{"formula": "Mg2GaSbN4", "sg": "Pc, no. 7", "xc": "DFT-r2SCAN", "magnetic moment [μ_B/atom]": 0.00}
{"formula": "Na2TlSb4", "sg": "Pbam, no. 55", "xc": "r2SCAN+rVV10", "magnetic moment [μ_B/atom]": 0.00}
{"formula": "Sc4SiSe3", "sg": "I4/mmm, no. 139", "xc": "DFT-r2SCAN", "magnetic moment [μ_B/atom]": 0.00}
{"formula": "UIrGa5", "sg": "P4/mmm, no. 123", "xc": "DFT-PBEsol", "magnetic moment [μ_B/atom]": 0.00}
{"formula": "CaZnGa3", "sg": "I-4m2, no. 119", "xc": "r2SCAN+rVV10", "magnetic moment [μ_B/atom]": 0.00}
{"formula": "Co7Ge", "sg": "Pmm2, no. 25", "xc": "DFT-r2SCAN", "magnetic moment [μ_B/atom]": 1.50}
{"formula": "Mg2PdAg", "sg": "P4/mmm, no. 123", "xc": "DFT-r2SCAN", "magnetic moment [μ_B/atom]": 0.00}
{"formula": "ZnSiO3 (zinc metasilicate)", "sg": "Ibam, no. 72", "xc": "DFT-HSE06", "magnetic moment [μ_B/atom]": 0.00}
{"formula": "Sc2OsSn", "sg": "P4/mmm, no. 123", "xc": "r2SCAN+rVV10", "magnetic moment [μ_B/atom]": 0.00}
{"formula": "LuYO2(O2)", "sg": "Cm, no. 8", "xc": "r2SCAN+rVV10", "magnetic moment [μ_B/atom]": 0.00}
{"formula": "Ti2Si2O7", "sg": "C2/m", "xc": "r2SCAN+rVV10", "magnetic moment [μ_B/atom]": 0.00}
{"formula": "Pd6Ag2S", "sg": "Cmmm", "xc": "DFT-HSE06", "magnetic moment [μ_B/atom]": 0.00}
{"formula": "NiSi16N31", "sg": "R3", "xc": "PBE0", "remark": "the magnetic order is undecided", "magnetic moment [μ_B/atom]": 0.02}
{"formula": "Pd3Ag2", "sg": "R-3m, no. 166", "xc": "DFT-r2SCAN", "remark": "the magnetic order is undecided", "magnetic moment [μ_B/atom]": 0.14}
{"formula": "BeGa2S4", "sg": "I-42m, no. 121", "xc": "DFT-PBEsol", "magnetic moment [μ_B/atom]": 0.00}
{"formula": "Ca2BiCrO6", "sg": "Cmc21", "xc": "DFT-r2SCAN", "remark": "the magnetic order is undecided", "magnetic moment [μ_B/atom]": 0.10}